{"compound": "thermal ALD of TiSi2 on Si-terminated C54-TiSi2(111) from Ti(N(CH3)2)2Cl2, then SiH3CH3", "system": "doses: 10 Pa for 2 s then 100 Pa for 10 s, with 5 s purges", "method": "a mean-field microkinetic model on optB88-vdW//rev-vdW-DF2 (worse than guessing on published processes)", "remark": "this model missed its lab check; growth from the precursor alone may be false; the model has no sink for the precursor's carbon, so any that stays limits growth; saturation is unsure, as dense layers rebuild the surface; no growth of TiSi2, with solid SiC favoured; that may be false, as this functional puts deposition too far uphill", "net Si gain per ALD cycle at a substrate temperature of 100 °C [atoms/nm²]": 0.00, "net Ti gain per ALD cycle at a substrate temperature of 100 °C [atoms/nm²]": 0.00}